Computed values

Task: estimate the r2SCAN+rVV10 result for a surface Co atom (bonded to 12 Co; 2.0 Å below the surface's top heavy atom; one of 16 alike) of Co(0001) with 1 ML of H in fcc sites.
Answer: smallest bond length d(Co–Co) 2.43 Å and maximum Co–Co bond length 2.50 Å